PBEsol predicts that Ti substituting for Ca in Ca2RhIn3 in R-3m (1 in 8) has a DOS near EF (about ±0.4 eV) of 0.620 states/eV per atom, an electron spin polarization in an energy window around EF of 9.83 % and a maximum atom-resolved spin moment of 1.150 μ_B.
HSEsol gives a (10-10) film of BaSr (about 11 Å thick, with Ca for the outermost Ba) a calculated VBM–CBM gap of 0.0 eV.
PBEsol predicts that hexagonal Zn3S2Te in P6_3mc has a Hill shear modulus of 29.61 GPa, a Hill-averaged Young's modulus of 77.11 GPa, an elastic constant C11 of 106.9 GPa, an elastic constant C12 of 47.42 GPa and an elastic constant C13 of 37.68 GPa.
r²SCAN predicts that the (10-10) surface of Ca2Pd3Sb in P63/mmc (4.8 Å film) has a workfunction of 3.0 eV.
SG4 predicts that monoclinic Zn2PSb2As in Cc (remark: doubtful: it includes the strain energy of another functional's geometry) has an excess enthalpy over a mechanical mixture of Cmc21 Zn2PSb3 and Cmc21 Zn2PAs3 of -4.228 meV per atom.
PBEsol gives the (11-20) surface of trigonal La3P2S in P-3m1 (8.4-Å-thick slab) a surface energy of 1.3 J/m2.
PBEsol predicts that the (010) surface of orthorhombic TbSeO3Cl in Pnma (3.5-Å-thick slab) has a magnetization M of 1.0 μ_B/atom.
HISS predicts that the (001) surface of AgGaOS in P21/c (11.6 Å film) has a calculated VBM–CBM gap of 3.2 eV.